wurtzite AlN, complex formed by a B-for-Al substitution and a Li-for-Al substitution, charge 0, spin 1, about C1 symmetry, nucleus: Al with 4 N at 1.87 to 1.91 Å, 4.57 Å from the atom with the most spin by HSE06 → e²qQ/h of ²⁷Al 5.01 MHz, EFG asymmetry parameter η 0.56, net unpaired spin inside the atomic Voronoi polyhedron -0.004 electrons, Ns↑ − Ns↓ in the atom's PAW sphere -0.003 electrons, spin-up minus spin-down p occupation in the atom's PAW sphere -0.005 electrons, d contribution to the site's PAW-sphere spin magnetisation 0.003 electrons
α-Al₂O₃ [R3̄c], complex formed by a Cl-for-O substitution and a Zr-for-Al substitution, charge 0, spin 1, about C1 symmetry, nucleus: Al with 6 O at 1.82 to 2.00 Å, 3.72 Å from the atom with the most spin by r2SCAN on HSE06 geometries (remark: the ground state is unsure) → e²qQ/h of ²⁷Al -3.77 MHz, net unpaired spin inside the atomic Voronoi polyhedron 0.004 electrons